DFT results

compound; symmetry; case; theory; remark; result
Ti5Ta3C4; R3m; -; vdW-DF-cx; doubtful: the average over energy may be far from the value at the Fermi level itself, and can even change the other way; density of states within about 0.4 eV of the Fermi energy 0.671 states/eV per atom
Au₄Al₃; I4/mmm; -; HSE12s; -; density of states within about 0.4 eV of the Fermi energy 0.170 states/eV per atom
Ni₆Zn₂Ge; P6̄2m; -; PBEsol+DMFT; -; theoretical electronic band gap 0.0 eV
Pb4Sn3S5Se2; Cm; neutral S-on-Pb antisite (site 1 of 4), 42-atom cell, from the pure elements; HSE06; doubtful: it includes the strain energy of another functional's geometry; formation energy 2.2 eV
Cr₂SbTe₆ (112̄0); P3̄1m; 3.5 Å thin film; HSE06; "not the ground state; doubtful"; spin polarisation near the Fermi level 99.35 %
MnFe₂PdNi₂; -; (110) thin film, approximately 7 Å thick, with Co on the outermost Mn sites; r2SCAN; -; work function φ 4.6 eV
Mg₈Ga; I4/mmm; -; MACE-MPA-0 (machine-learned potential); without LO-TO splitting; highest-frequency Γ mode without LO–TO splitting 212 cm^-1
BaAsF (001); Cmcm; 10.8 Å thin film; optPBE-vdW; doubtful; work function φ 2.9 eV
SrMg6Au4; P-6m2; neutral O interstitial, 33-atom cell; PBEsol+D3(BJ); -; density of states within about 0.4 eV of the Fermi energy 0.396 states/eV per atom
HfTiO4; Pnc2; neutral O vacancy (next to 1 Hf and 2 Ti), 24-atom cell, from the pure elements; PBEsol; -; formation energy 6.0 eV
Pt5In; Cmmm; (010) surface, 17.9 Å film; PBEsol; -; surface formation energy 2.2 J/m^2
V₃Al₂C; P4₁32; -; PBEsol; -; ΔHf -0.4 eV atom⁻¹